With PBEsol on HSE06 geometries, we obtain for the Ca_Hf–W_Hf complex in monoclinic hafnium oxide (P2₁/c, #14) (q = +1, S = 1/2, approximately C1 symmetry) (remark: this charge is never the stable one) an integrated spin density summed over all Ca sites of 0.00 electrons, an integrated spin density summed over all Hf sites of -0.04 electrons, an integrated spin density summed over all O sites of 1.04 electrons and an integrated spin density summed over all W sites of 0.00 electrons.

With LAK on r²SCAN geometries, we obtain for Ce-doped ZnO (P63mc, 2.78% of Zn sites substituted, 1.2×10²¹ cm⁻³) (neutral dopant superlattice, lattice fixed at the undoped r2SCAN value, Cs site, without SOC) (remark: not checked against measurements; another form is close in energy, and other methods may prefer it) a valence-band shift ΔEv relative to the undoped crystal, aligned at the host cores of -0.009 eV, an unfolded spectral weight of the valence band maximum of 89 %, a Ce character at the top of the valence band of 0.1 %, a difference in valence band edge energy between spin channels (minority minus majority) of 0.000 eV, a conduction-band shift ΔEc relative to the undoped crystal, aligned at the host cores of 0.057 eV and a CBM spectral weight of 93 %.

With r²SCAN+rVV10, we obtain for the reaction OH* + EtOH → OEt* + H2O (surface group's replacement) on a-InGaZnO₄ (6.9 OH/nm²) (periodic cell with a 1.16 nm² cross section) (remark: not checked against measurements; one patch of a glass that a learned potential made) an adsorption energy prior to reaction (negative values indicate binding) of -1.18 eV, an E(separated products) − E(separated reactants) of 0.01 eV, a reaction energy ΔE at the best site sampled, with reactants and products at infinite separation of -0.17 eV, a ΔE (separated reactants → adsorbed products, before desorption) of -0.85 eV and an E_des of the gas-phase product of 0.86 eV.

With r²SCAN+rVV10, we obtain for the reaction Si2H6(g) → SiH3* + SiH3* (dissociative adsorption; SiH3 goes to the In atom and SiH3 to the As atom) at a threefold atom at the trench's edge and the dimer atom that it bears (bare In and bare As) on clean InAs(001)-β2(2×4) (2.96 nm² cell) (remark: this method missed its lab check on barriers; the path's product lies well above the lowest) an activation energy for the back reaction of 0.85 eV.

Calculations on a Sr_Ga center in wurtzite gallium nitride (P6₃mc, #186) (q = 0, S = 1/2, approximate Cs symmetry) with PBEsol on HSE06 geometries yield an integrated spin density summed over all Ga sites of 0.00 electrons, an integrated spin density summed over all N sites of 0.95 electrons and an integrated spin density summed over all Sr sites of 0.04 electrons.

Calculations on the band of the O-H stretch of hydrogen-bonded OH bonded to Si (9 modes per cell) at the reacting site before the step O-H* + MoO2Cl2 → O-MoO2Cl* + HCl on 4H-SiC(0001), with one OH on each top Si atom (1.0 nm² cell) with PBEsol (remark: not checked against measurements; an idealized termination; rough, from few k-points) yield an infrared intensity per cell, sum of the two in-plane polarizations of 4000 km/mol.

With ωB97M-V/SMD//B3LYP-D4, we obtain for aqueous-phase Si–N bond scission in the SiCN cluster model Si(CH₃)₃-NHSiH₃ by HF in the presence of HCl (direct mechanism with no adduct intermediate, 3 additional explicit waters, preformed etchant complex at 1 mol/L) (remark: this method missed its lab check) a G(reactant complex) − G(separated reactants) at 25 °C of -17.2 kJ/mol, a ΔG(25 °C) for separated reactants → TS (Si–N cleavage with Si–F formation and 2 H transfers) of 17.2 kJ/mol and a Gibbs free energy of the product complex relative to the separated reactants at 25 °C of -65.6 kJ/mol.

With r²SCAN+rVV10, we obtain for a vacuum-separated Hf₀.₅Zr₀.₅O₂ (112) slab containing 8 cation planes and constructed from the tetragonal structure (space group P42/nmc) (indexed with a = 3.6 Å, b = 3.6 Å, c = 5.2 Å, alternating Hf/Zr layers, coverage of 5 H₂O per 37 Å² surface cell on each side) (remark: not checked against measurements; it may have no barrier to the lower form; some molecules are loosely bound and turn easily; sensitive to the arrangement of H; only metastable) an average Bader charge on the cations of cation plane 7, counting from the surface of higher vacuum energy of 2.67 e and an average Bader charge on the cations of cation plane 8, counting from the surface of higher vacuum energy of 2.70 e.